DFT results

Within vdW-DF2, InGa5N4As2 [P1] is found to have an average DOS within approximately ±0.4 eV of the Fermi level of 0.046 states/eV per atom.